Al4TeS3Se2 (Cm, #8)
functional: PET-MAD-S 1.6 (machine-learned potential)
Voigt–Reuss–Hill shear modulus: 18.49 GPa
Young's modulus (Voigt–Reuss–Hill average): 46.05 GPa
highest Γ-point phonon frequency of the simulation cell: 481.9 1/cm
energy relative to the composition-weighted average of Al2S2Se and Al2Te2Se in their I41md forms: 9.972 meV/atom
VRH Poisson's ratio: 0.245
vL (polycrystal): 4.258 km/s

Nb3Ti4C3N4 (I4mm, #107)
functional: MACE-MPA-0 (machine-learned potential)
Voigt–Reuss–Hill shear modulus: 161.9 GPa
Young's modulus (Voigt–Reuss–Hill average): 407.6 GPa
elastic stiffness constant C11: 519.3 GPa
elastic stiffness constant C12: 237.5 GPa
elastic stiffness constant C13: 139.6 GPa
elastic stiffness constant C33: 479.4 GPa

Ag3Pt4Pd (Amm2, #38)
functional: PET-OMAD-S (machine-learned potential)
Voigt–Reuss–Hill shear modulus: 56.97 GPa
Young's modulus (Voigt–Reuss–Hill average): 155.2 GPa
highest Γ-point phonon frequency of the simulation cell: 201.0 1/cm
energy relative to the composition-weighted average of Pt5Ag3 and Pd5Ag3 in their Amm2 forms: -7.529 meV/atom
VRH Poisson's ratio: 0.362
vL (polycrystal): 4.026 km/s

AlAg8 (I4/mmm, #139)
functional: EAM (force field)
Voigt–Reuss–Hill shear modulus: 29.80 GPa
Young's modulus (Voigt–Reuss–Hill average): 81.32 GPa
elastic stiffness constant C11: 151.3 GPa
elastic stiffness constant C12: 60.06 GPa
elastic stiffness constant C13: 88.76 GPa
elastic stiffness constant C33: 121.5 GPa

Ag4SiGeS6 (Cm)
functional: PET-OMAD-S (machine-learned potential)
Voigt–Reuss–Hill shear modulus: 15.74 GPa
Young's modulus (Voigt–Reuss–Hill average): 43.43 GPa
highest Γ-point phonon frequency of the simulation cell: 546.3 1/cm
energy relative to the composition-weighted average of Ag2GeS3 and Ag2SiS3 in their Cmc21 forms: -0.149 meV/atom
VRH Poisson's ratio: 0.380
vL (polycrystal): 4.129 km/s

Cu2Ag3 (P4mm, #99)
functional: PET-MAD-S 1.6 (machine-learned potential)
Voigt–Reuss–Hill shear modulus: 32.76 GPa
Young's modulus (Voigt–Reuss–Hill average): 88.70 GPa
elastic stiffness constant C11: 146.6 GPa
elastic stiffness constant C12: 65.59 GPa
elastic stiffness constant C13: 93.61 GPa
elastic stiffness constant C33: 110.9 GPa

Hf2IrAl3 (P63/mmc)
functional: PET-OMat-S (machine-learned potential)
Voigt–Reuss–Hill shear modulus: 88.32 GPa
Young's modulus (Voigt–Reuss–Hill average): 220.8 GPa
elastic stiffness constant C11: 251.3 GPa
elastic stiffness constant C12: 86.17 GPa
elastic stiffness constant C13: 101.6 GPa
elastic stiffness constant C33: 242.6 GPa

Bi3Y4La4Sb (I4mm, #107)
functional: SevenNet-l3i5 (machine-learned potential)
Voigt–Reuss–Hill shear modulus: 13.22 GPa
Young's modulus (Voigt–Reuss–Hill average): 36.67 GPa
highest Γ-point phonon frequency of the simulation cell: 153.0 1/cm
energy relative to the composition-weighted average of LaYBi and LaYSb in their P4/nmm forms: 0.805 meV/atom
VRH Poisson's ratio: 0.387
vL (polycrystal): 3.162 km/s

In2PSb (I-42d, #122)
functional: PET-OMat-S (machine-learned potential)
Voigt–Reuss–Hill shear modulus: 24.53 GPa
Young's modulus (Voigt–Reuss–Hill average): 62.48 GPa
elastic stiffness constant C11: 68.31 GPa
elastic stiffness constant C12: 34.98 GPa
elastic stiffness constant C13: 35.49 GPa
elastic stiffness constant C33: 65.38 GPa

LuHOS (P2_1/m, #11)
functional: r2SCAN
Voigt–Reuss–Hill shear modulus: 35.96 GPa
Young's modulus (Voigt–Reuss–Hill average): 93.77 GPa
VRH Poisson's ratio: 0.304
vL (polycrystal): 4.482 km/s
transverse elastic wave velocity in the polycrystal: 2.379 km/s
Debye temperature ΘD from the average sound velocity: 323.6 K

AlRhFeHf (F-43m, #216)
functional: SevenNet-l3i5 (machine-learned potential)
Voigt–Reuss–Hill shear modulus: 55.26 GPa
Young's modulus (Voigt–Reuss–Hill average): 152.3 GPa
elastic stiffness constant C11: 260.2 GPa
elastic stiffness constant C12: 182.3 GPa
elastic stiffness constant C44: 69.86 GPa
VRH Poisson's ratio: 0.378

TiHf4SSe9 (Cm, #8)
functional: PET-OMAD-S+D3(BJ) (machine-learned potential)
Voigt–Reuss–Hill shear modulus: 33.18 GPa
Young's modulus (Voigt–Reuss–Hill average): 79.82 GPa
VRH Poisson's ratio: 0.203